Calculated properties

| formula | symmetry | case | theory | remark | result |
|---|---|---|---|---|---|
| ZrNb4C2N3 | R-3m, no. 166 | - | PBEsol | - | density of states within about 0.2 eV of the Fermi level 0.421 states/eV per atom |
| VSnS2Se2 | P3m1, no. 156 | - | PBEsol | - | density of states within about 0.2 eV of the Fermi level 0.378 states/eV per atom; spin polarisation near the Fermi level 75.58 %; largest spin moment on one atom 1.130 μB |
| RuWO5 | Amm2, no. 38 | +2.25% biaxial strain in the (010) plane, other dimensions held | PBEsol | - | density of states within about 0.2 eV of the Fermi level 0.291 states/eV per atom; energy relative to the unstrained cell 21.30 meV/atom; mean in-plane stress, positive in tension 11.68 GPa |
| layered perovskite Sr2MoO4 | - | +2.4% uniaxial strain along [110] | PBEsol | - | density of states within about 0.2 eV of the Fermi level 0.383 states/eV per atom; energy relative to the unstrained cell 4.042 meV/atom; uniaxial stress, positive in tension 3.884 GPa |
| CaLaSn2O6 | R32, no. 155 | - | PBE | - | density of states within about 0.2 eV of the Fermi level 0.116 states/eV per atom |
| IrCuAl | C2/m | - | r2SCAN | - | density of states within about 0.2 eV of the Fermi level 0.485 states/eV per atom |
| In3NPAs | P3m1 | - | PBEsol | - | density of states within about 0.2 eV of the Fermi level 0.118 states/eV per atom; shear modulus (Hill average) 26.52 GPa; Young's modulus (Hill average) 70.82 GPa; elastic constant C11 106.0 GPa; elastic constant C12 51.58 GPa; elastic constant C13 47.89 GPa |
| Fe6PtAu | P4/mmm, no. 123 | - | vdW-DF-cx | - | density of states within about 0.2 eV of the Fermi level 0.996 states/eV per atom; spin polarisation near the Fermi level -62.68 %; largest spin moment on one atom 2.625 μB |
| VTe2 | - | sheet, +3% biaxial strain in its plane | PBEsol | doubtful | density of states within about 0.2 eV of the Fermi level 0.604 states/eV per atom; energy relative to the unstrained cell 11.55 meV/atom |
| WMo4 | I4/m, no. 87 | - | PBE | - | density of states within about 0.2 eV of the Fermi level 0.564 states/eV per atom |
| CuSnO2 | P4mm, no. 99 | +1% biaxial strain in the (001) plane | LAK | - | density of states within about 0.2 eV of the Fermi level 0.340 states/eV per atom; mean Fermi velocity 3.921 10⁵ m/s |
| NiAgIn | P3m1, no. 156 | - | PBE | - | density of states within about 0.2 eV of the Fermi level 0.490 states/eV per atom |
| SnReS4 | - | sheet | PBE | doubtful | density of states within about 0.2 eV of the Fermi level 0.170 states/eV per atom |
| SrAl2TaO6 | P4/mmm, no. 123 | at 2 GPa | r2SCAN | - | density of states within about 0.2 eV of the Fermi level 0.186 states/eV per atom |
| LuAu2In | Fm-3m, no. 225 | - | PBE | - | density of states within about 0.2 eV of the Fermi level 0.419 states/eV per atom; mean Fermi velocity 9.008 10⁵ m/s; Drude plasma energy (mean over directions) 6.656 eV; resistivity times mean free path, ρλ (mean over directions) 10.80 10⁻¹⁶ Ω m² |
| AuInSn2 | P-3m1 | - | rev-vdW-DF2 | - | density of states within about 0.2 eV of the Fermi level 0.357 states/eV per atom; mean Fermi velocity 9.311 10⁵ m/s |